First-principles data

crystal & symmetry & case & theory & frequency below which heat is carried (50%) [cm-1] & frequency below which heat is carried (90%) [cm-1] \\
\hline
scheelite-type LuVO$_4$ & - & temp. 600 K & r²SCAN & 64 & 316 \\
Nb$_{21}$S$_8$ & I4/m, no. 87 & temp. 300 K & r²SCAN & 78 & 143 \\
D019 Ti3In & P63/mmc & at 300 K & r²SCAN & 85 & 189 \\
Li$_4$SrP$_2$ & R$\bar{3}$m, no. 166 & temp. 300 K & r²SCAN & 60 & 211 \\
La$_2$MnGaO$_6$ & P2$_1$/c, no. 14 & temp. 300 K & r2SCAN+U & 53 & 238 \\
MgMnO$_3$ & R$\bar{3}$, no. 148 & temp. 600 K & r2SCAN+U & 117 & 303 \\
CaAu$_2$O$_4$ & I4$_1$/a, no. 88 & temp. 300 K & r²SCAN & 49 & 126 \\
Ba3In2As4 & C2/m & at 300 K & r2SCAN+rVV10 & 38 & 93 \\
Bi$_3$Al$_5$O$_{12}$ & Ia$\bar{3}$d, no. 230 & temp. 300 K & r²SCAN & 45 & 342 \\
CaAlGeF & P4/nmm & at 300 K & r²SCAN & 84 & 264 \\
Bi$_2$MgF$_{12}$ & P$\bar{1}$, no. 2 & temp. 300 K & r2SCAN+rVV10 & 36 & 166 \\
AgMgGaF6 & P-31c & at 300 K & r²SCAN & 49 & 237 \\